{"compound": "Li5PS4Cl2", "space_group": "Amm2", "system": "+1.5% uniaxial strain along [010], other dimensions held", "method": "DFT (r2SCAN)", "calculated bandgap energy [eV]": 3.2}
{"compound": "ordered BiBr0.5I0.5Cl2", "system": "atomically thin sheet, +1% biaxial strain in its plane", "method": "HSE06@PBE", "calculated bandgap energy [eV]": 3.8}
{"compound": "NbNaO3", "space_group": "Amm2", "experiment": "NbNaO3 (Pbcm): band gap = 3.4 eV (approximate typical value)", "method": "GW (G₀W₀@PBEsol)", "calculated bandgap energy [eV]": 3.7}
{"compound": "ScGeSbTe4", "space_group": "Cmme", "system": "+1.6% biaxial strain in the (001) plane", "method": "DFT-PBEsol", "calculated bandgap energy [eV]": 0.0}